{"compound": "Si3Ge:Zn (P-4m2, [Zn] = 7.5×10²⁰ cm⁻³, 6.25% of Ge sites)", "system": "non-SOC calculation, ordered alloy host at its undoped r2SCAN lattice constants, periodic neutral impurity array", "method": "DFT (r2SCAN)", "remark": "not checked against measurements", "energy of the conduction valley at 0.33 of the way from Γ to Z relative to the band edge (undoped host) [eV]": 0.189, "change on doping in the energy of the conduction valley at 0.33 of the way from Γ to Z relative to the band edge [eV]": -0.020}
{"compound": "Si3Ge (P-4m2) with Se on 6.25% of the Ge sites (7.5×10²⁰ cm⁻³)", "system": "ordered alloy, periodic array of neutral dopants, at the undoped r2SCAN lattice, no spin-orbit coupling", "method": "HSE06 on r2SCAN geometries", "remark": "not checked against measurements; its carriers are neither clearly free nor bound", "energy of the conduction valley at 0.33 of the way from Γ to Z relative to the band edge (undoped host) [eV]": 0.179}
{"compound": "Si3Ge:Te (P-4m2, [Te] = 2.5×10²⁰ cm⁻³, 0.694% of Si sites)", "system": "ordered alloy, neutral dopants (periodic supercell), site neighbored by 2 Si and 2 Ge, pristine r2SCAN lattice, site symmetry mm2, spin-orbit coupling excluded", "method": "DFT (r2SCAN)", "remark": "not checked against measurements; another form is close in energy, and other methods may prefer it; its carriers are neither clearly free nor bound", "energy of the conduction valley at 0.33 of the way from Γ to Z relative to the band edge (undoped host) [eV]": 0.189, "change on doping in the energy of the conduction valley at 0.33 of the way from Γ to Z relative to the band edge [eV]": -0.053}
{"compound": "Si3Ge:N (P-4m2, [N] = 1.9×10²⁰ cm⁻³, 1.56% of Ge sites)", "system": "ordered alloy, periodic neutral dopants, undoped r2SCAN lattice parameters, site sym. m, w/o SOC", "method": "TASK on r2SCAN geometries", "remark": "not checked against measurements; another form is close in energy, and other methods may prefer it", "energy of the conduction valley at 0.33 of the way from Γ to Z relative to the band edge (undoped host) [eV]": 0.254, "change on doping in the energy of the conduction valley at 0.33 of the way from Γ to Z relative to the band edge [eV]": 0.026}
{"compound": "Si3Ge:Mg (P-4m2, [Mg] = 7.5×10²⁰ cm⁻³, 6.25% of Ge sites)", "system": "non-SOC calculation, ordered alloy host at its undoped r2SCAN lattice constants, periodic neutral impurity array", "method": "DFT (r2SCAN)", "remark": "not checked against measurements; its carriers are neither clearly free nor bound", "energy of the conduction valley at 0.33 of the way from Γ to Z relative to the band edge (undoped host) [eV]": 0.189, "change on doping in the energy of the conduction valley at 0.33 of the way from Γ to Z relative to the band edge [eV]": -0.040}